Calculated properties

At the SCAN level, CuAu-ordered Ga2SbAs (space group P-4m2) (remark: doubtful: it includes the strain energy of another functional's geometry) shows an energy of mixing from GaSb and GaAs in the F-43m structure of 33.35 meV/atom.